rhombohedral potassium ruthenium bismuth oxide KRuBi2O6 in #146 | DFT-PBEsol | total magnetic moment per atom 0.12 μ_B/atom
tetragonal Mn-Fe-Co-Pt compound MnFe8Co3Pt4 in #99 | DFT-HSE06 | total magnetic moment per atom 2.16 μ_B/atom
tetragonal iron zinc silicide Fe5Zn4Si in #123 | BEEF-vdW | total magnetic moment per atom 0.89 μ_B/atom
cubic Mn-Ir compound Mn3Ir in #221 | DFT-PBEsol | total magnetic moment per atom 0.21 μ_B/atom
tetragonal Co-Pd compound Co3Pd2 in #123, with the lattice vectors of Co3Ni2 | DFT-r2SCAN | total magnetic moment per atom 1.24 μ_B/atom
monoclinic H4FeO2Br2 in #12 | LDA+U | total magnetic moment per atom 0.44 μ_B/atom
tetragonal Co-Pd-Ni compound Co2Pd2Ni in #107 | DFT (LDA) | total magnetic moment per atom 0.88 μ_B/atom
orthorhombic NiSbO2 in #20, ferromagnetic (100) planes stacked antiferromagnetically | DFT-HSE06 | total magnetic moment per atom 0.00 μ_B/atom
CoRu5Sn6 in C2/m, +1.2% biaxial strain in the (001) plane | DFT (LDA) | total magnetic moment per atom 0.11 μ_B/atom
tetragonal barium vanadium manganese phosphide BaVMnP2 in #119 | DFT (LDA) | total magnetic moment per atom 0.20 μ_B/atom
orthorhombic iron yttrium oxide Fe2YO in #74 | DFT-r2SCAN | total magnetic moment per atom 0.02 μ_B/atom
monoclinic Co-Al-Ni compound Co3AlNi4 in #10 | DFT-PBEsol | total magnetic moment per atom 0.75 μ_B/atom
tetragonal Fe-Ir compound Fe3Ir in #123, (001) plane strained biaxially by +2.4% | TM | total magnetic moment per atom 2.25 μ_B/atom
Nb4RuCo4Ni in P4/mmm | DFT (LDA) (remark: doubtful) | total magnetic moment per atom 0.14 μ_B/atom
SrCr2O5 in P21/m, on the lattice of SrV2O5 | DFT-HSE06 (remark: doubtful) | total magnetic moment per atom 0.00 μ_B/atom
rhombohedral scandium copper tantalum oxide ScCu2TaO6 in #146 | DFT-PBEsol (remark: doubtful) | total magnetic moment per atom 0.20 μ_B/atom